Computed values

Within OFR2, a neutral Sr interstitial in SrMgPd2Ga (space group I-4m2) (25-atom cell, from the pure elements) (remark: doubtful: it includes the strain energy of another functional's geometry) is found to have a formation energy of 2.27 eV.

Within hybrid DFT (HSE06), a neutral missing S atom (VS) (3-fold site) in Ba₂LaCu₅S₆ (space group C2/m, monoclinic) (supercell size: 42 atoms, reference: pure elements) (remark: doubtful: it includes the strain energy of another functional's geometry) is found to have a formation energy of 3.34 eV.

Neutral Cu on the Al site (CuAl) in ZrCuAl (space group P-6m2, hexagonal) (supercell size: 36 atoms, reference: pure elements) was studied in hybrid DFT (HSE06) (remark: doubtful: it includes the strain energy of another functional's geometry), where its formation energy equals 1.53 eV.

A neutral missing Te atom (VTe) (site 3 of 5) in Cu₄GaTe₅ (space group Cm, monoclinic) (supercell size: 30 atoms, reference: pure elements) was studied in hybrid DFT (HSE06) (remark: doubtful: it includes the strain energy of another functional's geometry), where its formation energy equals 1.44 eV.

A neutral missing S atom (Va_S) (site 2 of 5) in Mo₃VS₅Se₃ (space group P3m1, trigonal) (supercell size: 36 atoms, reference: pure elements) was studied in MACE-MPA-0 (machine-learned potential) (remark: doubtful: it includes the strain energy of another functional's geometry), where its formation energy equals 2.36 eV.

A neutral Fe vacancy (site 2 of 3) in Hf2ZrFe9 (space group R-3m) (36-atom cell, from the pure elements) was studied in DFT (r2SCAN) (remark: doubtful: it includes the strain energy of another functional's geometry), where its formation energy equals 1.79 eV.

A neutral missing In atom (VIn) in Sc₄Ru₃In (space group P4/mmm, tetragonal) (supercell size: 32 atoms, reference: pure elements) was studied in r2SCAN+rVV10, where its formation energy equals 1.63 eV.

Within MACE-MPA-0 (machine-learned potential), a neutral missing O atom (VO) (site 6 of 6) in CdSnO₂ (space group Pm, monoclinic) (supercell size: 24 atoms, reference: pure elements) (remark: doubtful: it includes the strain energy of another functional's geometry) is found to have a formation energy of 2.64 eV.

Neutral Al on the Ni site (AlNi) in Ni₂Cu₅Al (space group Pbam, orthorhombic) (supercell size: 32 atoms, reference: pure elements) was studied in SevenNet-0 (machine-learned potential), where its formation energy equals -0.38 eV.

A neutral Si-on-Ge antisite (site 2 of 5) in SiGe5N8 (space group Pm) (28-atom cell, from the pure elements) was studied in PBEsol+D3 (remark: doubtful: it includes the strain energy of another functional's geometry), where its formation energy equals -2.77 eV.

Within hybrid DFT (HSE06), a neutral missing As atom (VAs) (site 1 of 2) in In₃N₂As (space group Cm, monoclinic) (supercell size: 36 atoms, reference: pure elements) (remark: doubtful: it includes the strain energy of another functional's geometry) is found to have a formation energy of 1.41 eV.

Within DFT-PBEsol, a neutral As vacancy (site 1 of 6) in GaAl6As6Sb (space group R3m) (42-atom cell, from the pure elements) (remark: doubtful) is found to have a formation energy of 2.89 eV.

A neutral missing P atom (VP) (5-fold site) in Sc₃Rh₇P₄ (space group C2/m, monoclinic) (supercell size: 28 atoms, reference: pure elements) was studied in GAM (remark: doubtful: it includes the strain energy of another functional's geometry), where its formation energy equals 2.98 eV.

A neutral Ag interstitial (Agᵢ) in Ag₅PS₄Cl₂ (space group Cm, monoclinic) (supercell size: 36 atoms, reference: pure elements) was studied in DFT-PBEsol, where its formation energy equals 1.68 eV.

Within hybrid DFT (HSE06), neutral Zn on the Hg site (ZnHg) in ordered Cd₀.₂₅Hg₀.₅Zn₀.₂₅Te (space group P-42m, tetragonal) (supercell size: 32 atoms, reference: pure elements) (remark: doubtful: it includes the strain energy of another functional's geometry) is found to have a formation energy of -0.62 eV.

Within DFT-PBEsol, a neutral missing Ga atom (VGa) (site 1 of 8) in ordered GaP₀.₆₂₅As₀.₃₇₅ (space group P1, triclinic) (supercell size: 32 atoms, reference: pure elements) is found to have a formation energy of 4.10 eV.

Within r2SCAN+rVV10, neutral vanadium on the Zr site in ZrVMn₄ (space group F-43m, cubic) (supercell size: 24 atoms, reference: pure elements) (remark: doubtful) is found to have a formation energy of 0.68 eV.

A neutral Y-on-Pt antisite (site 2 of 5) in Y2Pt8P (space group Cm) (33-atom cell, from the pure elements) was studied in hybrid DFT (HSE06) (remark: doubtful: it includes the strain energy of another functional's geometry), where its formation energy equals 1.06 eV.

Within DFT-PBEsol, a neutral missing Si atom (VSi) in ScNbSi (space group I4/mmm, tetragonal) (supercell size: 30 atoms, reference: pure elements) is found to have a formation energy of 3.12 eV.

Neutral Hf on the Zr site (HfZr) in ordered Hf₀.₅Zr₀.₅Ni₂ (space group F-43m, cubic) (supercell size: 24 atoms, reference: pure elements) was studied in optB86b-vdW (remark: doubtful: it includes the strain energy of another functional's geometry), where its formation energy equals -0.20 eV.

A neutral missing Mg atom (VMg) in Mg₂In₅Bi (space group Pbam, orthorhombic) (supercell size: 32 atoms, reference: pure elements) was studied in DFT (LDA) (remark: doubtful: it includes the strain energy of another functional's geometry), where its formation energy equals 0.55 eV.

A neutral missing S atom (VS) (next to 2 Ti and 1 W) in ordered TiW₀.₅Mo₀.₅S₄ (space group Pmm2, orthorhombic) (supercell size: 24 atoms, reference: pure elements) was studied in r2SCAN-L (remark: doubtful: it includes the strain energy of another functional's geometry), where its formation energy equals 1.90 eV.

Within hybrid DFT (HSE06), a neutral missing Si atom (Va_Si) (next to 4 Si, 2 Ta, 1 Ti and 1 V) in TiTa₂VSi₈ (space group C2, monoclinic) (supercell size: 36 atoms, reference: pure elements) (remark: doubtful: it includes the strain energy of another functional's geometry) is found to have a formation energy of 0.14 eV.

Neutral Sn on the Pt site (SnPt) in NbSnPt₂S₈ (space group C2/m, monoclinic) (supercell size: 24 atoms, reference: pure elements) was studied in r2SCAN+rVV10 (remark: doubtful: the cells may differ in a second way, such as a distortion that only some of them made, so their differences needn't come from the stated change), where its formation energy equals -0.36 eV.

A neutral missing W atom (VW) (15-fold site) in W₃RhB₃ (space group Cmcm, orthorhombic) (supercell size: 42 atoms, reference: pure elements) was studied in hybrid DFT (HSE06) (remark: doubtful: it includes the strain energy of another functional's geometry), where its formation energy equals 2.96 eV.

A neutral missing Nb atom (VNb) in ordered Ta₀.₆Nb₀.₄W (space group P2/m, monoclinic) (supercell size: 40 atoms, reference: pure elements) was studied in hybrid DFT (HSE06) (remark: doubtful: it includes the strain energy of another functional's geometry), where its formation energy equals 3.98 eV.

A neutral missing P atom (VP) in ordered GaP₀.₂₅As₀.₇₅ (space group P-4m2, tetragonal) (supercell size: 32 atoms, reference: pure elements) was studied in r2SCAN+D4 (remark: doubtful: it includes the strain energy of another functional's geometry), where its formation energy equals 3.70 eV.

Within AM05, a neutral P vacancy (site 3 of 4) in Al2PAs (space group P1) (32-atom cell, from the pure elements) (remark: doubtful: it includes the strain energy of another functional's geometry) is found to have a formation energy of 3.87 eV.

Within SevenNet-l3i5+D3(BJ) (machine-learned potential), a neutral As vacancy (site 2 of 4) in In4GaAs4Sb (space group Cm) (30-atom cell, from the pure elements) is found to have a formation energy of 1.80 eV.

A neutral missing In atom (VIn) (next to 3 Ag and 6 In) in Au₃Ag₃In₂ (space group P3m1, trigonal) (supercell size: 32 atoms, reference: pure elements) was studied in TM (remark: doubtful: it includes the strain energy of another functional's geometry), where its formation energy equals 0.44 eV.

A neutral missing Fe atom (VFe) in CaLaFe₂O₆ (space group R32, rhombohedral) (supercell size: 40 atoms, reference: pure elements) was studied in BEEF-vdW (remark: doubtful: it includes the strain energy of another functional's geometry), where its formation energy equals 2.95 eV.

A neutral missing Ge atom (VGe) (site 2 of 2) in YGe₂TaO₈ (space group I-4m2, tetragonal) (supercell size: 36 atoms, reference: pure elements) was studied in hybrid DFT (HSE06) (remark: doubtful: it includes the strain energy of another functional's geometry), where its formation energy equals 7.38 eV.